First-principles data

According to ωB97M-V/SMD//B3LYP-D4, Si-C scission in SiF3-CH2NH2 by H3O⁺-mediated hydrolysis in water, modelling a low-k film before or after plasma exposure (plus 3 explicit H2O, etchant conc. 1 M, proceeding associatively) (remark: this method missed its lab check) has a gas-phase electronic component of the free-energy barrier at 25 °C of 123.9 kJ mol⁻¹, an implicit solvation contribution to the free energy barrier at 25 °C of 2.0 kJ mol⁻¹, a vibrational zero-point term in the activation Gibbs energy at T = 25 °C of -6.3 kJ mol⁻¹, a thermal enthalpy part of the Gibbs energy barrier at 25 °C of -3.4 kJ mol⁻¹ and a −TΔS‡ at 25 °C of 8.3 kJ mol⁻¹.
According to r²SCAN+rVV10, a surface Rh atom (bonded to 9 Rh, and to 2 C of the adsorbate; 0.2 Å above the adsorbate-free surface's top heavy atom) beside the adsorbed product of the step Cu(acac)2 → Cu(acac)* + acac* on bare Rh(111) (coverage 1.01 per nm²) (remark: the product may have lower forms) has a d_min(Rh–Rh) of 2.69 Å, a longest Rh-Rh bond distance of 2.79 Å, a smallest r(Rh–C) to the adsorbed species of 2.15 Å and a maximum Rh–C bond distance to the adsorbate of 2.33 Å.
At the r²SCAN+rVV10 level, a free-standing (001) film of 6 cation layers cut from polar orthorhombic (Pca21) Hf0.5Zr0.5O2 (polar axis c, Hf and Zr in alternate planes, 1×2 cell, with 2 × (OH⁻ added on the positive face and H⁺ added on the negative face), doped with 1 La for Hf and 1 F for O per 53 Å² cell, dopants in the outermost cation layer at the polarization's positive face) (remark: not checked against measurements; sensitive to the arrangement of H) shows a change in vacuum-level offset upon doping (positive-polarization face minus negative-polarization face) of 0.11 eV.
At the r²SCAN level, Si diffusion along the coincidence-site-lattice interface between Cu(111) and N-terminated WC-structured TaN(0001) (domain-matched at 4:3 surface unit cells, 30° twist, TaN carrying strains of -0.6% and -0.6%) (remark: this method missed its lab check; an idealized interface) shows a sum of migration energy along [-101] and any defect formation energy of 1.23 eV, a sum of migration energy along [1-21] and any defect formation energy of 1.23 eV, a minimum activation energy over directions, referenced to bulk diffusion of -0.58 eV and an effective boundary activation energy with segregation, Qgb + E_seg, minus the bulk activation energy (lowest-Q direction) of -1.08 eV.